At the scalar-relativistic Hartree-Fock level, an isolated system of one neutral niobium atom and one neutral tin atom (lowest electronic state found, classical scattering by the repulsive part of the potential, by centre-of-mass energy) (remark: not checked against measurements) shows a momentum-transfer cross section (at 100 eV) of 5.48 Å², a momentum-transfer cross section (at 300 eV) of 3.38 Å², a momentum-transfer cross section (at 1000 eV) of 1.87 Å² and a momentum-transfer cross section (at 3000 eV) of 1.01 Å².
At the HSE06 on r2SCAN geometries level, a Ga atom (bonded to 5 O and 1 H; to 4 O without the defect; 1.55 Å from the defect) at an O vacancy holding one H (charge -1; as H on metal; the missing O was bonded to 1 In, 1 Ga and 2 Zn; nearest metals Ga at 1.5 Å, Zn at 1.9 Å, Zn at 2.6 Å, In at 2.7 Å and Ga at 3.6 Å) in amorphous InGaZnO_x (In/Ga/Zn molar ratio 1/3/2) (remark: such values missed their lab check; a learned potential made the glass; it may ionize in a larger cell; metals trap two of the electrons, and in HSE06 such forms are almost never as stable as charge +1) shows a quadrupole coupling C_Q of ⁷¹Ga of 7.3 MHz.
At the RPBE//r2SCAN+rVV10 level, the reaction 1/2 H2(g) → H(surface) on initially unpassivated RuAl(110) with hydrogen adsorbed to an areal density of 16.0 atoms/nm² (1.00 nm² cell) (remark: r2SCAN+rVV10 missed its lab check; r2SCAN+rVV10's magnetism here may be an artefact) shows a mean reaction energy (from zero up to this coverage) of -0.39 eV and a mean reaction energy (from 12.0 per nm² up to this coverage) of -0.21 eV.
At the r2SCAN on HSE06 geometries level, the (Al_Si + C_N) complex in beta-silicon nitride (charge +1, spin 1/2, on the N site with 3 Si at a mean 1.73 Å, about C1 symmetry, nucleus: Si with 3 N at 1.71 to 1.73 Å and 1 C at 1.93 Å, 1.93 Å from the atom with the most spin, the higher in isotropic coupling's size of 2 such) (remark: the isotropic part lacks core polarization) shows an isotropic ²⁹Si hyperfine coupling a of 21.2 MHz and an axial ²⁹Si hyperfine coupling b (A∥ = a + 2b) of -1.67 MHz.
At the r2SCAN+rVV10//rev-vdW-DF2 level, atomic Ir adlayer on Al/Ir-terminated IrAl(110) (1.02 nm² cell) (remark: not checked against measurements; lies above a mixture of thinner and denser layers in rev-vdW-DF2) shows a mean formation energy per adsorbate (3.9 per nm², against Ir(s)) of 1.25 eV, a mean formation energy per adsorbate (5.9 per nm², against Ir(s)) of 1.22 eV, a mean formation energy per adsorbate (7.8 per nm², against Ir(s)) of 0.88 eV, a mean formation energy per adsorbate (9.8 per nm², against Ir(s)) of 0.78 eV, a mean formation energy per adsorbate (11.7 per nm², against Ir(s)) of 0.62 eV and a mean formation energy per adsorbate (13.7 per nm², against Ir(s)) of 0.49 eV.
At the LC-ωPBE-D3(BJ)/SMD//B3LYP-D4 level, Ga-N bond breaking by HBr(aq) in GaN modeled as a GaCl2(H2O)-NH2 cluster (3 further explicit waters, etchant at 1 mol/L, its parts already together, a path on which the metal first binds the new group) (remark: this method missed its lab check; the change with temperature is unreliable; the metal has fewer neighbors than in many solids, so may react far more easily than its film; the metal may hold too few waters; ωB97M-V's barriers on metals are below measured ones) shows a log10 of the Eyring rate per bond in s⁻¹ (80 °C, 1 mol/L of preassociated etchant) of 4.4.
According to HSE06 ΔSCF on r2SCAN+rVV10 geometries, an O atom (bonded to H and C, and to Al of the surface) of intact adsorbed tBuOH on a-Al2O3 functionalized with OH at 7.2 groups/nm² (coverage 0.90 per nm²) (remark: one small patch, and a learned potential made the glass; the surface is metastable, as it has a lower form) has a core-level O 1s binding energy (from the vacuum level of the adsorbate-free surface, calibrated to one measured line) of 539.29 eV and a core-level O 1s binding-energy shift (relative to the substrate's own line) of 3.30 eV.
At the r2SCAN with HSE06 band edges level, Mo_Hf in polar orthorhombic hafnia in Pca21 (remark: less sure for a partly filled d or f shell; a charge may not be stable; the host's gap may be too narrow) shows a transition level above valence band (-1/-2) of 5.17 eV, a transition level below conduction band (-1/-2) of 0.91 eV, a transition level above valence band (-2/-3) of 5.27 eV, a transition level below conduction band (-2/-3) of 0.81 eV, a transition level above valence band (-3/-4) of 5.43 eV and a transition level below conduction band (-3/-4) of 0.66 eV.
At the LAK on r2SCAN geometries level, an O atom (bonded to 1 Ga and 2 Zn; 2.53 Å from the defect) at an O vacancy (charge +2; the missing O was bonded to 1 In and 2 Ga; nearest metals Ga at 2.4 Å, Zn at 2.7 Å, Ga at 2.7 Å, In at 2.8 Å and Zn at 2.8 Å) in non-crystalline InGaZnO4 formed by cooling at 3 kelvin per picosecond (remark: such values missed their lab check; a learned potential made the glass) shows a quadrupole coupling C_Q of ¹⁷O of 4.27 MHz.
At the RPBE on r2SCAN geometries level, interstitial Rh in amorphous W2N (relaxed from the largest voids, mean over sites) (remark: the same calculation in r2SCAN missed its lab check; a learned potential made the glass; the glass settled further at some sites; single hops understate the barrier to diffusion) shows a barrier of the easiest single hop of 1.63 eV and a solution energy at the easiest hop's saddle (against bulk Rh) of 1.57 eV.
At the PBE0-D3(BJ)//ωB97X-D3(BJ) level, the gas-phase oxidative addition Ir(C2H4)Cp + HI → IrH(C2H4)CpI (remark: the same calculation in ωB97M-V missed its lab check on transition metals' reaction enthalpies) shows a reaction enthalpy at 298 K of -232.9 kJ/mol.
According to transition-state theory on rev-vdW-DF2//r2SCAN+rVV10, the reaction O-H* + SiH3(NSi2H6) → O-SiH2(NSi2H6)* + H2 on amorphous SiO2 with 4.1 OH per nm² (1.45 nm² cell, gas at 10 Pa) (remark: this method missed its lab check on sticking probabilities; one patch of a glass that a learned potential made; the slab has a lower form; with estimated vibrations) has a log10 of the net rate per site in s⁻¹, ignoring competing reactions (150 °C) of -10.8, a log10 of the net rate per site in s⁻¹, ignoring competing reactions (250 °C) of -9.2, a log10 of the net rate per site in s⁻¹, ignoring competing reactions (350 °C) of -8.1 and a log10 of the net rate per site in s⁻¹, ignoring competing reactions (450 °C) of -7.2.